| Compound | Symmetry | System | Method | d(Si–O) of the most stretched bond at tensile strain ε = 27% [Å] | d(Si–O) of the most stretched bond at tensile strain ε = 30% [Å] | d(Si–O) of the most stretched bond at tensile strain ε = 30.8% [Å] | d(Si–O) of the most stretched bond at tensile strain ε = 31.5% [Å] | d(Si–O) of the most stretched bond at tensile strain ε = 32.2% [Å] | d(Si–O) of the most stretched bond at tensile strain ε = 33% [Å] |
|---|---|---|---|---|---|---|---|---|---|
| SiO2 | #152 | α-quartz type, uniaxial deformation normal to (11-20), no lateral cell relaxation | r2SCAN | 1.781 | 1.829 | 1.890 | 1.986 | 2.089 | 2.180 |